When tetragonal SrAuCuSi2 [I-4m2] (-0.8% uniaxial strain along [001]) is calculated with r²SCAN, the lowest zone-center optical phonon frequency (negative if imaginary) is 69.09 cm⁻¹.

We ran r²SCAN on L12 TaRh3 [Pm-3m] (+2.25% shear strain between [110] and [001]) and found that its lowest zone-center optical phonon frequency (negative if imaginary) is 116.9 cm⁻¹.

When cubic MgS2 [Pa-3] (+1% biaxial strain in the (001) plane) is calculated with r²SCAN, the lowest zone-center optical phonon frequency (negative if imaginary) is 126.5 cm⁻¹, the mean phonon thermal conductivity κph at a temperature of 300 K is 10.62 W m-1 K-1 and the κl,avg (300 K, no isotope scattering) is 10.88 W m-1 K-1.

We ran GGA-PBEsol on CrB2 [P63/mmc] and found that its lowest zone-center optical phonon frequency (negative if imaginary) is 158.3 cm⁻¹.